Simulation summary

formula; space group; system; method; ε⊥ (normal to the (001) plane) [%]
LaNiSi; I41md, #109; -1.5% biaxial strain in the (001) plane; r2SCAN; 1.400